Simulation summary

* Cr4Zr4Si7 (I4/mmm): r2SCAN meta-GGA average QTAIM charge of Zr 1.43 e, average QTAIM charge of Cr 0.41 e, average QTAIM charge of Si -1.05 e
* C18H13NO4 (P-1): r²SCAN+rVV10 average QTAIM charge of C 0.25 e, average QTAIM charge of H 0.12 e, average QTAIM charge of O -1.18 e, average QTAIM charge of N -1.29 e
* Ta5Si (Cmmm): r2SCAN meta-GGA average QTAIM charge of Ta 0.23 e, average QTAIM charge of Si -1.13 e
* Ag5Y6Sb (Immm): r2SCAN meta-GGA average QTAIM charge of Y 1.59 e, average QTAIM charge of Ag -1.55 e, average QTAIM charge of Sb -1.81 e
* Na4EuGe2S6 (C2): r2SCAN meta-GGA average QTAIM charge of Na 0.87 e, average QTAIM charge of Eu 1.53 e, average QTAIM charge of Ge 1.07 e, average QTAIM charge of S -1.19 e
* LiKP2O6 (C2/c): r2SCAN meta-GGA average QTAIM charge of K 0.90 e, average QTAIM charge of Li 0.91 e, average QTAIM charge of P 3.86 e, average QTAIM charge of O -1.59 e
* Y2Pd9Pt (P4/mmm): r2SCAN meta-GGA average QTAIM charge of Y 1.73 e, average QTAIM charge of Pd -0.36 e, average QTAIM charge of Pt -0.25 e
* ZnMnAl4Se8 (P-4): r²SCAN+rVV10 average QTAIM charge of Zn 0.83 e, average QTAIM charge of Mn 1.13 e, average QTAIM charge of Al 2.22 e, average QTAIM charge of Se -1.36 e
* IrRuV2 (P2_1/m): r2SCAN meta-GGA average QTAIM charge of V 1.14 e, average QTAIM charge of Ru -0.87 e, average QTAIM charge of Ir -1.40 e
* Y2LiCsS4 (Cmcm): r²SCAN+rVV10 average QTAIM charge of Cs 0.78 e, average QTAIM charge of Li 0.87 e, average QTAIM charge of Y 2.04 e, average QTAIM charge of S -1.43 e
* Rb2TlUTe4 (P2/m): r²SCAN+rVV10 average QTAIM charge of Rb 0.78 e, average QTAIM charge of Tl 0.47 e, average QTAIM charge of U 1.78 e, average QTAIM charge of Te -0.95 e
* AlIr4Sc5 (P4/mmm): r2SCAN meta-GGA average QTAIM charge of Sc 1.59 e, average QTAIM charge of Ir -1.75 e, average QTAIM charge of Al -0.92 e